DFT results

When C diffusion along the Σ13 (431)[-111] symmetric tilt grain boundary in bcc Mo is calculated with RPBE (remark: the same calculation in r2SCAN missed its lab check), the energy of the substitutional C above the most stable state of C there is 1.28 eV and the energy of the interstitial C above the most stable state of C there is 0.00 eV.